crystal, symmetry, system, functional, remark, result
Ca3N2(11-20) slab, No. 164, 7.7 Å film, PBEsol, -, surface energy 1.02 J/m2
Cu2S4SnZn, No. 31, "vanadium incorporated on the Sn sublattice, 1 in 4", HISS, -, computed widest gap near the Fermi level 1.645 eV; computed gap between filled and empty levels 1.645 eV; net spin moment of the cell 1 μB; largest spin moment on one atom 1.119 μB
In2Ir3Zr2, No. 166, -, HSE06, -, bulk modulus 167 GPa
CdMg3O4, No. 31, "Ga incorporated on the Cd sublattice, 1 in 4", r²SCAN+D3(BJ)-ATM, doubtful: it includes the strain energy of another functional's geometry, substitution energy -0.39 eV